When Ag(001) on Al2O3(01−12) (corundum structure) is calculated with r2SCAN+rVV10 with HSE06 band edges, the Schottky barrier to the conduction band is 3.85 eV. In experiments on Ag on Al2O3, the Schottky barrier for electrons is 2.71 eV (film, 77 K, 2.5 nm thermally grown AlOx tunnel barrier, Fowler-Nordheim tunnelling onset).